Calculated properties

the reaction CH3C(CH)CH2* → CH3C(CH)CH* + H* on Al/Cu-terminated θ-CuAl2(101)
functional: optB88-vdW//rev-vdW-DF2
remark: the same calculation in rev-vdW-DF2 missed its lab check; the surface itself rearranges
transition-state energy relative to the adsorbed reactant: 1.33 eV

reaction SiHCl3* → SiCl3* + H* on Si-terminated PtSi(011) (axes b < a < c) precovered with 3.8 PF3 per nm², lateral cell area: 1.58 nm²
functional: rev-vdW-DF2
remark: this method missed its lab check on clean surfaces' barriers; the layer has a lower arrangement that the search missed
transition-state energy relative to the adsorbed reactant: 0.44 eV
energy of the activated complex relative to the reactant in the gas phase: -0.01 eV
change in transition-state energy from the clean surface, with both energies relative to the gas: 0.06 eV

Si3H8* → SiH3SiHSiH3* + H* on the Si-terminated tetragonal WSi2(112) surface with 4.0 N(CH3)2/nm² preadsorbed, lateral cell area: 1.24 nm²
functional: rev-vdW-DF2
remark: this method missed its lab check on clean surfaces' barriers
transition-state energy relative to the adsorbed reactant: 1.13 eV
Ea of the reverse step, with the products adsorbed apart as the reference: 1.43 eV
energy of the activated complex relative to the reactant in the gas phase: 0.70 eV

the reaction CH3N(CH2)CH3* → CH3N(CH2)CH2* + H* on Al/Cu-terminated η2-CuAl(001) (axes b < c < a)
functional: rev-vdW-DF2
remark: this method missed its lab check
transition-state energy relative to the adsorbed reactant: 1.44 eV

surface decomposition of CH3CCHC(CH2)O* to CH2CCHC(CH2)O* + H* on the Al termination of NiAl(100)
functional: RPBE//rev-vdW-DF2
transition-state energy relative to the adsorbed reactant: 0.69 eV

the reaction SiH2I2* → SiHI2* + H* on Si-terminated C54-TiSi2(111) precovered with 3.7 N(CH3)2 per nm², 1.36 nm² cell
functional: optB88-vdW//rev-vdW-DF2
remark: the same calculation in rev-vdW-DF2 missed its lab check on clean surfaces' barriers; it may split as it lands
transition-state energy relative to the adsorbed reactant: 1.02 eV

the reaction SiH4* → SiH3* + H* on Si-terminated CoSi2(111) precovered with 6.3 CH2CHCH2 per nm², 1.12 nm² cell
functional: r2SCAN+rVV10//rev-vdW-DF2
remark: the same calculation in rev-vdW-DF2 missed its lab check on clean surfaces' barriers; the surface itself rearranges; the barrier may be too high, as the path starts above the reactants' lowest state; the layer rearranges into a higher form than its reference, and a lower one may exist; the search may have missed a lower arrangement of the layer; the barrier may be too low, as DFT didn't follow the whole path
transition-state energy relative to the adsorbed reactant: 2.46 eV

dissociation of adsorbed SiH2I2 into adsorbed SiH2I and I on the Br-covered, Si-terminated TaSi2(10-12) surface (7.9 Br nm⁻²), lateral cell area: 1.53 nm²
functional: optB88-vdW//rev-vdW-DF2
remark: the same calculation in rev-vdW-DF2 missed its lab check on clean surfaces' barriers; the surface itself rearranges; an adsorbed state may be short-lived; it may split as it lands; the layer has a lower arrangement that the search missed; the layer rearranges into a higher form than its reference, and a lower one may exist; may include a further rebuilding of the surface; only an estimate, as no saddle converged
transition-state energy relative to the adsorbed reactant: 2.64 eV

*HCOOH → *COOH + *H on Mo(321) predosed with fluorine to 10.8 atoms nm⁻², lateral cell area: 1.11 nm²
functional: RPBE//rev-vdW-DF2
remark: the reactant is unbound in this method, so this means little
transition-state energy relative to the adsorbed reactant: 0.91 eV

reaction HI* → H* + I* on Ru/Si-terminated CsCl-type RuSi(110) precovered with 5.1 I per nm², lateral cell area: 0.97 nm²
functional: rev-vdW-DF2
remark: this method missed its lab check on clean surfaces' barriers
transition-state energy relative to the adsorbed reactant: 0.21 eV

elementary step CoH(PF3)3* + * → CoH(PF3)2* + PF3* on Co(0001)
functional: rev-vdW-DF2
remark: this method missed its lab check
transition-state energy relative to the adsorbed reactant: 0.47 eV

reaction Mo(C6H6)* → Mo(cyclo[CCHCHCHCHCH])* + H* on Si-terminated Mo3Si(110) precovered with 17.7 Si per nm², lateral cell area: 1.35 nm²
functional: RPBE//rev-vdW-DF2
remark: the barrier may be far too high, as the path may not begin at the reactant's lowest pose; the surface itself rearranges; the search may have missed a lower arrangement of the layer; the barrier may be too low, as DFT didn't follow the whole path
transition-state energy relative to the adsorbed reactant: 1.39 eV

loss of one H atom from adsorbed CH3CH to the Si/Ti-terminated Ti5Si3(0001) surface, leaving CH3C* and H*
functional: optB88-vdW//rev-vdW-DF2
remark: the same calculation in rev-vdW-DF2 missed its lab check; the program warned about an electronic state
transition-state energy relative to the adsorbed reactant: 0.50 eV

the reaction Ir(acac)(CO)2* → Ir(CH3C(O)CC(CH3)O)(CO)2* + H* on Ir(211) precovered with 1.6 acac per nm², 1.82 nm² cell, acac: acetylacetonate
functional: RPBE//rev-vdW-DF2
remark: the layer rearranges into a higher form than its reference, and a lower one may exist; the layer has a lower arrangement that the search missed; the search may have missed a lower arrangement of the layer
transition-state energy relative to the adsorbed reactant: 0.18 eV

reaction HfCp(NH)* → Hf(NH)* + (Cp)* on Hf/N-terminated HfN(100)
functional: RPBE//rev-vdW-DF2
transition-state energy relative to the adsorbed reactant: 1.85 eV

reaction CH3C* → CH3* + C* on Mo/Si-terminated tetragonal MoSi2(110)
functional: r2SCAN+rVV10//rev-vdW-DF2
remark: the same calculation in rev-vdW-DF2 missed its lab check
transition-state energy relative to the adsorbed reactant: 1.91 eV